Q: What does r2SCAN on r2SCAN+rVV10 geometries give for a vacuum-separated HfO2 (101) slab containing 6 cation planes and constructed from the tetragonal structure (space group P42/nmc) (indexed on a 3.6 × 3.6 × 5.2 Å cell, bare, doped with 1 Si for Hf per 45 Å² cell, dopants in the outermost cation layer) (remark: not checked against measurements; the doped film is only metastable)?
A: The ΔE_sol (reactant α-cristobalite, product m-HfO2) is 0.666 eV per Si and the doping-induced shift of the dopant-side vacuum level relative to the far-side vacuum level is 0.14 eV.